First-principles data

## a-SiO$_2$ (4.1 OH/nm²), reaction CoCp(CO)2 → Co(C5H5)(CO)* + CO (CoCp(CO)2 = dicarbonyl(cyclopentadienyl)cobalt) at a full inhibitor layer of bis(dimethylamino)dimethylsilane (bound by SiMe2(NMe2)2 + H* → SiC4H12N* + C2H7N; 2.1 per nm²), 1.45 nm² cell, gas at 10 Pa
transition-state theory on optB88-vdW//r²SCAN+rVV10 results
remark: not checked against measurements; its electronic state is in doubt; one patch of a glass that a learned potential made; the slab has a lower form; with estimated vibrations
decadic logarithm of the rate coefficient in s⁻¹ for reaction out of the adsorbed state at 250 °C: -8.0